Computed values

## Co2CrSi [Fm-3m], As substituting for Si, 1 in 8
r2SCAN meta-GGA results
average DOS within approximately ±0.4 eV of the Fermi level: 0.401 states/eV per atom
total magnetic moment per cell: 33 Bohr magnetons
maximum site-projected spin moment: 2.148 Bohr magnetons